First-principles data

C24H30CdN4O10S2 (space group C2)
functional: HSE06
calculated band gap: 5.14 eV